Calculated properties

Task: estimate the one-shot HSE06 on r2SCAN+rVV10 orbitals and geometries result for an unsupported (11-20)-oriented slab of 8 cation layers from the P-3m1 hexagonal polymorph of La2O3 (indexed on a 3.9 × 3.9 × 6.1 Å cell, with 2 H2O taken up on each face per 41 Å² cell) (remark: not checked against measurements).
Answer: energy relative to bulk hexagonal (P-3m1) phase and free H2O at 0 K -28.4 meV per cation